monoclinic BaF10Te2 [C2/c] / r2SCAN+rVV10 / magnetization M 0.00 Bohr magnetons per atom
Lu2Si2O7 [P43212] / r2SCAN / magnetization M 0.00 Bohr magnetons per atom
monoclinic B3Pd16 [C2/c] / LDA / magnetization M 0.00 Bohr magnetons per atom
orthorhombic BaO3Th [Pnma] / r2SCAN / magnetization M 0.00 Bohr magnetons per atom
antiperovskite InMn3N [Pm-3m] / r2SCAN / magnetization M 0.70 Bohr magnetons per atom [measured: saturation moment per atom 0.618 μB (perovskite, ferromagnetic, per Mn atom)]
tetragonal Au2Ba5O8 [I4/mmm] / r2SCAN+rVV10 / magnetization M 0.00 Bohr magnetons per atom
LaRhGa3 [Cmcm] / r2SCAN / magnetization M 0.00 Bohr magnetons per atom
cubic Ca26F54Mg [Fm-3m] / r2SCAN / magnetization M 0.00 Bohr magnetons per atom
cubic Bi4Cu3La3 [I-43d] / r2SCAN / magnetization M 0.00 Bohr magnetons per atom
triclinic Ba3Cl2CsGa5Se10 [P1] / r2SCAN+rVV10 / magnetization M 0.00 Bohr magnetons per atom
orthorhombic Ca2GaSe5Tm [Cmc21] / r2SCAN+rVV10 (remark: 4f moments left out) / magnetization M 0.00 Bohr magnetons per atom
orthorhombic O7Rh2Sr3 [Pbcn] / r2SCAN (remark: the magnetic order is undecided) / magnetization M 0.17 Bohr magnetons per atom
monoclinic CoGe32Sc15 [Cm] / r2SCAN / magnetization M 0.00 Bohr magnetons per atom
rhombohedral HgSe5Zn4 [R3m] / HSE06+D3 / magnetization M 0.00 Bohr magnetons per atom
triclinic As7Bi24NbS48 [P1] / r2SCAN+rVV10 / magnetization M 0.00 Bohr magnetons per atom
monoclinic CdLiO2Rb [C2/m] / r2SCAN / magnetization M 0.00 Bohr magnetons per atom
orthorhombic CsScSe3Zn [Cmcm] / r2SCAN+rVV10 / magnetization M 0.00 Bohr magnetons per atom
orthorhombic K2Se5Th2 [Cmce] / r2SCAN+rVV10 / magnetization M 0.00 Bohr magnetons per atom
UOs2 [P63/mmc] / r2SCAN / magnetization M 0.57 Bohr magnetons per atom
Hg2Cd3SeS4 [I-4m2] / r2SCAN / magnetization M 0.00 Bohr magnetons per atom
SmPtSn [Pnma] / r2SCAN (remark: 4f moments left out) / magnetization M 0.00 Bohr magnetons per atom
orthorhombic AsSeZr [Immm] / r2SCANh / magnetization M 0.00 Bohr magnetons per atom
orthorhombic C2Nb3 [Fddd] / r2SCAN / magnetization M 0.00 Bohr magnetons per atom
MgZn2As2 [P-3m1] / r2SCAN+rVV10 / magnetization M 0.00 Bohr magnetons per atom